DFT results

Compound	System	Functional	Remark	Result
interfacial Si in the Mo(110)/SiO2(0001) coincidence interface (crystalline SiO2, α-quartz structure, O-terminated)	area per solute 1.19 nm², supercell with 17:6 surface cells, rotation angle 4.7°, in-plane strains in SiO2 of -0.9% and -4.3%	r2SCAN meta-GGA	this method missed its lab check; an idealized interface, with no sites tried inside the SiO2; the partner has distorted; the conductor would break within itself first; the fracture surfaces are metastable; the bare oxygen-rich face may have a lower form	Rice-Wang change in the work of separation per solute atom (negative if embrittling) (solute on the Mo fracture surface) -0.77 eV; change in the work of separation per area (solute on the Mo fracture surface) -0.10 J/m²
scandium at the coincidence-lattice interface of aluminum (111) with the titanium-terminated (111) face of TiN	area per solute 0.90 nm², supercell with 13:12 surface cells, rotation angle 16.1°, in-plane strains in TiN of -1.7% and -1.7%	DFT (PBEsol)	the same calculation in r2SCAN missed its lab check; an idealized interface, with no sites tried inside the TiN; the fracture surfaces are metastable; the conductor would break within itself first	Rice-Wang change in the work of separation per solute atom (negative if embrittling) (solute on the Al fracture surface) -0.35 eV
Nb at the Mo/TiN coincidence phase boundary, (110) plane of Mo against the Ti-terminated (111) plane of TiN	area per solute 0.98 nm², supercell with 14:13 surface cells, rotation angle 0.8°, in-plane strains in TiN of 0.2% and -2.7%	r2SCAN meta-GGA	this method missed its lab check; an idealized interface, with no sites tried inside the TiN	Rice-Wang change in the work of separation per solute atom (negative if embrittling) (solute on the Mo fracture surface) -0.29 eV; change in the work of separation per area (solute on the Mo fracture surface) -0.05 J/m²
carbon segregated at the Mo(110)∥Si-terminated 3C-SiC(111) coincidence interface	area per solute 0.84 nm², supercell with 6:5 surface cells, rotation angle 19.5°, in-plane strains in SiC of 2.3% and 0.2%	DFT (PBEsol)	the same calculation in r2SCAN missed its lab check; an idealized interface, with no sites tried inside the SiC; includes a transfer of charge that parted faces wouldn't have	Rice-Wang change in the work of separation per solute atom (negative if embrittling) (solute on the SiC fracture surface) 0.49 eV
Co at the Σ17 (410)[001] symmetric tilt grain boundary in fcc Cu	one solute atom per 0.79 nm²	DFT (PBEsol)	only its sign in r2SCAN was checked against measurements	Rice-Wang change in the work of separation per solute atom (negative if embrittling) (solute at its most stable site on either fracture surface) -0.22 eV
Si at the Σ5 (001) twist boundary in body-centred cubic Mo	0.99 nm² per solute atom	r2SCAN meta-GGA	only its sign was checked against measurements	Rice-Wang change in the work of separation per solute atom (negative if embrittling) (solute at its most stable site on either fracture surface) -0.90 eV; change in the work of separation per area (solute at its most stable site on either fracture surface) -0.15 J/m²
interstitial O at the Σ7 (321)[-111] symmetric tilt grain boundary in CsCl-type RuAl	1.00 nm² per solute atom	r2SCAN meta-GGA	not checked against measurements; the host has moments that may be an artifact	Rice-Wang change in the work of separation per solute atom (negative if embrittling) (solute left where the cleavage finds it) -1.11 eV; change in the work of separation per area (solute left where the cleavage finds it) -0.18 J/m²; free-surface segregation energy from an interstitial site in bulk RuAl (negative if bound) (solute left where the cleavage finds it) -2.12 eV
Ta substituting for Si at the (011) twin boundary in C54 TiSi2	one solute atom per 1.13 nm², with a the shortest axis and c the longest	r2SCAN meta-GGA	not checked against measurements; the fracture surfaces are metastable	Rice-Wang change in the work of separation per solute atom (negative if embrittling) (solute at its most stable site on either fracture surface) -0.67 eV; change in the work of separation per area (solute at its most stable site on either fracture surface) -0.09 J/m²; free-surface segregation energy from a substitutional site in bulk TiSi2 (negative if bound) (solute at its most stable site on either fracture surface) -0.77 eV